compound & symmetry & case & theory & remark & ΔE$_f$ [eV] \\
\hline
lead zinc sulfide (PbZnS$_2$) & P3m1 & neutral Pb vacancy ($\mathrm{V_{Pb}}$) (3-fold site), 32-site supercell, all Δμ = 0 relative to the elemental phases & r²SCAN+rVV10 & - & 3.48 \\
titanium platinum nickel silicide (Ti$_6$PtNiSi$_8$) & Pm & neutral antisite Pt on the Si sublattice ($\mathrm{Pt_{Si}}$) (site 4 of 8), 32-site supercell, all Δμ = 0 relative to the elemental phases & optB86b-vdW & doubtful: it includes the strain energy of another functional's geometry & -0.55 \\
Y$_2$IrIn intermetallic & P4/mmm & neutral antisite Y on the Ir sublattice ($\mathrm{Y_{Ir}}$), 32-site supercell, all Δμ = 0 relative to the elemental phases & optB88-vdW & doubtful: it includes the strain energy of another functional's geometry & 2.71 \\
In4As3Sb & P-4m2 & neutral Sb vacancy, 32-atom cell, from the pure elements & PET-OMAD-S (machine-learned potential) & - & 2.00 \\